Calculated properties

| Crystal | Symmetry | Method | Shear modulus (Hill average) [GPa] | Young's modulus (Hill average) [GPa] |
|---|---|---|---|---|
| PNbO4 | Cmcm | SevenNet-0 (machine-learned potential) | 59.67 | 150.2 |